Computed values

compound & case & functional & remark & C-C distance in the transition state (breaking bond) [Å] & magnitude of the transition state's imaginary frequency (rigid slab) [cm-1] & net Bader charge on the adsorbate in the transition state [e] & zero-point correction to the forward barrier [eV] \\
\hline
CH$_{2}$C(C)CHC* → CH$_{2}$CCHC* + C* on O/Ru(0001) (O precoverage = 9.8 nm⁻²) & 1.02 nm² surface supercell & rev-vdW-DF2 & the barrier may be too high, as the path starts above the reactants' lowest state & 2.03 & 382 & -0.78 & -0.09 \\